Calculated properties

Compound, Space group, Theory, Result
Ni₆Rh₂Pt, "C2/m, #12", r2SCAN, average volume of nickel atoms by Bader partitioning 10.5 Å3; average volume of rhodium atoms by Bader partitioning 14.3 Å3; average volume of platinum atoms by Bader partitioning 16.3 Å3
Rb₂Pb₂Si₂O₇, "P-3m1, #164", r2SCAN, average volume of rubidium atoms by Bader partitioning 24.3 Å3; average volume of lead atoms by Bader partitioning 25.9 Å3; average volume of silicon atoms by Bader partitioning 2.9 Å3; average volume of oxygen atoms by Bader partitioning 16.8 Å3
Zr₅Ga, "P-62m, #189", r2SCAN, average volume of zirconium atoms by Bader partitioning 21.5 Å3; average volume of gallium atoms by Bader partitioning 23.7 Å3
Mn3I7Br, P3m1, r²SCAN+U+rVV10, average volume of manganese atoms by Bader partitioning 12.7 Å3; average volume of iodine atoms by Bader partitioning 42.1 Å3; average volume of bromine atoms by Bader partitioning 34.0 Å3
ordered Ba₁.₅Ca₁.₅Ag₂, "Amm2, #38", r2SCAN, average volume of barium atoms by Bader partitioning 32.8 Å3; average volume of calcium atoms by Bader partitioning 26.1 Å3; average volume of silver atoms by Bader partitioning 42.8 Å3
CaScPd2Ga2, P-3m1, r2SCAN, average volume of calcium atoms by Bader partitioning 14.6 Å3; average volume of scandium atoms by Bader partitioning 10.9 Å3; average volume of palladium atoms by Bader partitioning 25.6 Å3; average volume of gallium atoms by Bader partitioning 20.1 Å3
HgInBr, "P4/nmm, #129", r²SCAN+rVV10, average volume of mercury atoms by Bader partitioning 31.3 Å3; average volume of indium atoms by Bader partitioning 27.6 Å3; average volume of bromine atoms by Bader partitioning 32.7 Å3
K₂AmCl₆, "P2₁/c, #14", r²SCAN+rVV10, average volume of potassium atoms by Bader partitioning 20.9 Å3; average volume of americium atoms by Bader partitioning 17.6 Å3; average volume of chlorine atoms by Bader partitioning 33.9 Å3